Simulation summary

- CsCuZnF6 (P312): r2SCAN density of states effective mass for electrons 26 m0, conduction band effective density of states Nc at 300 K 3.3e+21 cm^-3, separation between the lowest conduction band and the next one of the same spin 0.03 eV, hole effective mass 47 m0, hole DOS mass mdh 24 m0, NV (300 K) 3e+21 cm^-3
- YTi4Ir5 (P4/mmm): r2SCAN R at λ = 450 nm 51 %, R at λ = 550 nm 48 %, R at λ = 633 nm 51 %, R at λ = 650 nm 51 %
- Pd6 Sr1 Zr1 (#123): r2SCAN Sr 4d PDOS at EF (states/eV/Sr atom) 0.30, Zr 4d PDOS at EF (states/eV/Zr atom) 0.43, Pd 4d PDOS at EF (states/eV/Pd atom) 0.11
- LiSrScS3 (P21/m): r2SCAN mean Bader charge on lithium atoms 0.86 e, mean Bader charge on strontium atoms 1.56 e, mean Bader charge on scandium atoms 1.89 e, mean Bader charge on sulfur atoms -1.43 e